amorphous In-Ga-Zn oxide (In:Ga:Zn = 1:1:4), O atom (bonded to 2 In and 2 Zn; 3.02 Å from the defect) at interstitial H (charge +1; as a hydroxyl; nearest metals In at 2.5 Å, Zn at 2.5 Å, Zn at 2.5 Å, Zn at 2.7 Å and In at 2.8 Å) by r²SCAN (remark: such values missed their lab check; a learned potential made the glass; includes a lasting rearrangement of the glass) -> C_Q(¹⁷O) -2.59 MHz, quadrupole asymmetry parameter η 0.48